Calculated properties

glassy InGaZnO4, In atom (bonded to 5 O; 2.65 Å from the defect) at interstitial H (charge +1; as a hydroxyl; nearest metals Ga at 2.5 Å, Ga at 2.6 Å, In at 2.6 Å, Ga at 2.9 Å and Zn at 3.1 Å) by HSE06 on r2SCAN geometries (remark: such values missed their lab check, which had only other elements; a learned potential made the glass) → quadrupole coupling C_Q of ¹¹⁵In 341 MHz